Computed values

Q: What does WC give for cubic aluminum nitride in Pa-3 (remark: doubtful: it includes the strain energy of another functional's geometry)?
A: The energy relative to wurtzite is 406.9 meV/atom.

Q: What does GFN1-xTB (tight binding) give for InN in F-43m?
A: The energy relative to wurtzite is -9.41 meV/atom.

Q: What does PET-OMat-S (machine-learned potential) give for hexagonal boron phosphide in P6<sub>3</sub>/mmc?
A: The energy relative to wurtzite is 1222 meV/atom.